DFT results

## F$_3$O$_2$Ta$_2$ (C2/c), niobium-on-tantalum substitution, 1 in 8
r2SCAN results
remark: doubtful
DOS within ~0.4 eV of E$_F$: 0.354 states/eV per atom

## Al$_6$AsP$_2$Sb$_3$ (Pmm2), cadmium-on-aluminum substitution (site 5 of 6), 1 in 24
r²SCAN+D3(BJ) results
remark: doubtful
total magnetic moment per cell: 0.003 Bohr magnetons
largest atomic spin magnetic moment: 0.000 Bohr magnetons

## C$_2$NbTi (R-3m), neutral titanium antisite on the niobium site, 28-atom cell, from the pure elements
MACE-MPA-0 (machine-learned potential) results
formation enthalpy: -0.7 eV

## AlGa$_2$Li$_3$O$_6$(010) slab (C2/m), 4.3 Å film
HSE06@PBE results
IP: 6.7 eV

## Cu$_4$ScY$_3$ (Im-3m)
PBE results
unit-cell parameter a: 6.860 Å

## C$_5$Ge$_{18}$Sn (P31m)
PBEsol results
DOS within ~0.4 eV of E$_F$: 0.147 states/eV per atom

## Sm(0001) slab (P6$_3$/mmc), 6.1 Å film
PBE results
workfunction: 2.9 eV
experimental value: Sm (rhombohedral, R-3m): work function 2.7 eV

## CsFeS$_2$ (Imm2)
PBE results
largest atomic spin magnetic moment: 2.688 Bohr magnetons

## PbSe$_5$Sn$_4$(100) slab (I4/mmm), 6.3 Å film
LDA results
specific surface energy: 0.6 J/m^2

## Ba3ZrTi2O9 (Cmm2), F substituting for O (next to 2 Ti), 1 in 18
optB88-vdW results
remark: doubtful: it includes the strain energy of another functional's geometry
substitutional energy: -0.2 eV

## ordered RuGe$_{0.75}$Si$_{0.25}$ (R3), bismuth-on-silicon substitution, 1 in 4
MACE-MPA-0 (machine-learned potential) results
substitutional energy: 2.7 eV

## YAl2InN4 (P2/m)
LDA results
electron effective mass: 0.30 m_e

## ordered Ta$_{0.5}$Nb$_{0.5}$C(100) slab (C2/m), 11.0 Å film
PBE results
remark: doubtful: it includes the strain energy of another functional's geometry
specific surface energy: 3.3 J/m^2

## As$_2$GaIn$_2$P(11-20) slab (P3m1), 6.3 Å film
PBE results
mean nearest-neighbour distance: 2.529 Å
slab thickness between the outermost nuclei: 4.932 Å
shortest interatomic distance d$_{min}$: 2.384 Å

## Ga2AlN3 (Imm2), (010) surface, 19.1 Å film
PBE results
E$_{vac}$ − E$_{CBM}$: 3.9 eV

## TiGeSb (P4/nmm), (100) surface, 3.7 Å film
PBEsol results
specific surface energy: 1.3 J/m^2

## Ga4ScAlN6 (Cm)
AM05 results
remark: doubtful: it includes the strain energy of another functional's geometry
formation energy referenced to the Cm phases of Ga$_2$AlN$_3$ and Ga$_2$ScN$_3$: 8.092 meV/atom

## AsMnO$_3$(11-20) slab (R3m), 8.2 Å film
PET-OMat-S (machine-learned potential) results
specific surface energy: 0.5 J/m^2

## chalcopyrite MgP$_2$Si(110) slab, 8.1 Å film
PBE results
specific surface energy: 0.8 J/m^2

## MnO, (001) surface slab, about 11 Å thick, with Mg for the outermost Mn
PBEsol results
total magnetic moment per atom: 1.4 Bohr magnetons per atom

## BN (P-6m2), neutral F interstitial, 36-atom cell
r2SCAN results
total magnetic moment per cell: 1 Bohr magnetons
largest atomic spin magnetic moment: 0.085 Bohr magnetons

## ordered ZnSe$_{0.5}$Te$_{0.5}$ (R3m), antimony-on-selenium substitution, 1 in 7
HSE06 results
calculated widest band gap in the vicinity of the Fermi level: 1.745 eV
calculated HOMO-LUMO energy gap ΔE$_{HL}$: 0.000 eV
experimental value: undoped ZnSe0.5Te0.5 (alloy, F-43m): band gap 2.3 eV

## B$_4$Y(100) slab (P4/mbm), 3.5 Å film
r2SCAN results
DOS within ~0.2 eV of E$_F$: 0.296 states/eV per atom

## ordered MgTe$_{0.25}$S$_{0.75}$ (Pm-3m)
PET-OMAD-S (machine-learned potential) results
polycrystalline shear modulus in the Voigt-Reuss-Hill approximation: 43.49 GPa
Young's modulus (Voigt–Reuss–Hill average): 106.8 GPa
maximum phonon frequency at Γ (simulation cell): 337.3 cm-1
formation energy referenced to the Fm-3m phases of MgTe and MgS: 115.9 meV/atom
Hill-averaged Poisson ratio: 0.227
polycrystalline P-wave velocity: 6.038 km/s